Simulation summary

r²SCAN+rVV10 run on OH-terminated α-cristobalite SiO2(101) with 4.9 OH nm⁻² as single silanols, reaction O-Si(SiCl3)(OH)2* + H2O → O-Si(OH)3* + SiHCl3 (co-reactant's ligand exchange; following O-H* + Si2Cl6 → O-Si(SiCl3)Cl2* + HCl and then O-Si(SiCl3)Cl2* + H2O → O-Si(SiCl3)Cl(OH)* + HCl and then O-Si(SiCl3)Cl(OH)* + H2O → O-Si(SiCl3)(OH)2* + HCl; the grafted Si is bonded to one O of the surface; SiCl3 = trichlorosilyl), simulation box cross-sectional area: 1.63 nm2 (remark: charges from the smooth valence density) finished: AIM charge of the reacting O atom in the transition structure = -1.49 e, AIM charge of the reacting H atom in the transition structure = 0.74 e